Crystal & Space group & Case & Functional & Remark & Result \\
\hline
silicon & - & Bi–Bi complex (Bi$_{Si}$–Bi$_{Si}$), spin magnetic moments of 1 and 0 μB in charge states +1 and 0, respectively & HISS & one charge is never the lowest (negative U); it has rearranged away from the named sites; the pair isn't bound at some charges & mass-weighted displacement ΔQ between the charge states (+1/0) 13.95 amu^½ Å; largest displacement of an atom between the charge states (+1/0) 0.81 Å \\
Me2NH/GaSb(110) (clean surface) & - & 0.63 intact molecules per nm² & HSE06-D3//r²SCAN+rVV10 & the same calculation in r2SCAN+rVV10 missed its lab check & adsorption energy (negative if bound) -1.46 eV \\
α-quartz GeO2 & P3121 & Cd on Ge's site & DFT-r2SCAN & - & Bader charge of the Cd atom (defect charge +4) 1.42 e; Bader charge of the Cd atom (defect charge +3) 1.34 e; Bader charge of the Cd atom (defect charge +2) 1.36 e; Bader charge of the Cd atom (defect charge 0) 1.35 e; Bader charge of the Cd atom (defect charge -2) 1.32 e \\
an adatom of Au on free-standing monolayer MoSi2N4 & - & - & r²SCAN+rVV10 & such values missed their lab check & transition level above valence band (+1/0) -0.19 eV; transition level below conduction band (+1/0) 2.10 eV; transition level relative to the vacuum level (+1/0) -5.66 eV; transition level above valence band (0/-1) 1.06 eV; transition level below conduction band (0/-1) 0.84 eV; transition level relative to the vacuum level (0/-1) -4.41 eV \\
reaction NiCp2(g) + SiH3CH3(g) → NiSi(s) + 5/3 CpH(g) + 2/3 CH2CHCCH(g) + 5/3 H2(g) & - & - & CCSD(T) with measured sublimation enthalpies and rev-vdW-DF2's formation energy of the solid & - & reaction enthalpy at 298 K 0.72 eV \\
one excess Y atom in organosilicate low-k dielectric (SiCOH) with 1/4 of bridges as CH$_{2}$ & - & ε$_{F}$ = E$_{g}$/2, referenced to the VBM & DFT-r2SCAN & not checked against measurements; the glass is a bond-switching model & most stable charge state 1 e \\
complex of one nitrogen vacancy and 2 hydrogen atoms near the interface of Si$_{3}$N$_{4}$ on Si(001) & - & in the amorphous Si$_{3}$N$_{4}$, 3.7 Å away from interface 1 & HISS & one site in one model; not checked against measurements & binding energy (positive if bound) relative to 2 free H atoms (charge 0 before and after) 4.25 eV \\
hafnon (hafnium silicate) & - & Zn on the Hf site (Zn$_{Hf}$), spin magnetic moments of 2 and 1 μB in charge states +2 and +1, respectively & DD-r²SCAN & the same atoms are lower as another defect; from an extrapolated curve; such values missed their lab check & relaxation energy (charge +2, from the geometry of charge +1) 1.22 eV; Huang Rhys factor (charge +2, from the geometry of charge +1) 35 \\